r2SCAN gives tin at the aluminum position (Sn_Al) in zinc-blende aluminum arsenide (space group F-43m, No. 216) (12.5% Sn) (remark: doubtful) a total magnetic moment per cell of 0.306 Bohr magnetons and a largest on-site spin moment of 0.037 Bohr magnetons.